Computed values

crystal  system  theory  remark  stacking energy ΔE referenced to AbbA BcA [meV per unit cell]  interlayer distance between facing atomic planes [angstrom]  electrostatic potential difference (vacuum above minus vacuum below) [mV]
bilayer of SnSSe (Se-Sn-S from the bottom) on GaSe in AbbA AbC stacking  sites lettered from the bottom, anions in capitals, strained to a common lattice  r²SCAN+rVV10  not checked against measurements  68.93  3.900  -341.0
parallel bilayer of CdCl2 on GaSe in AbbA AbC stacking  sites lettered from the bottom, anions in capitals, strained to a common lattice  r²SCAN+rVV10  not checked against measurements  59.55  3.808  12.7